Computed values

crystal  symmetry  case  method  remark  result
monoclinic ZrO2  P21/c  Mg_{Zr} defect, net spin 2 μB at charge +2 and 1 μB at charge +1  DD-r2SCAN  the same atoms are lower as another defect; the host also self-traps holes; from an extrapolated curve; such barriers missed their lab check, and real ones can be far lower  classical capture barrier from the configuration-coordinate curves (hole capture at charge +1) 0.06 eV; Marcus capture barrier (hole capture at charge +1) 0.07 eV
monoclinic HfO2  P21/c  Si on Hf's site next to W on Hf's site, net spin 1 μB at charge +1 and 2 μB at charge 0, in a metastable form at charge 0  HISS  from an extrapolated curve; such barriers missed their lab check, and real ones can be far lower  classical capture barrier from the configuration-coordinate curves (electron capture at charge +1) 0.26 eV
wurtzite ZnO  P63mc  Os_{Zn} defect, net spin 1 μB at charge +3 and 0 μB at charge +2  HISS  from an extrapolated curve; such barriers missed their lab check, and real ones can be far lower  classical capture barrier from the configuration-coordinate curves (hole capture at charge +2) 0.04 eV
3C-SiC  F-43m  Ag on Si's site, net spin 2 μB at charge +1 and 3 μB at charge 0  HSE06  such barriers missed their lab check, and real ones can be far lower  classical capture barrier from the configuration-coordinate curves (hole capture at charge 0) 0.05 eV; Marcus capture barrier (hole capture at charge 0) 0.05 eV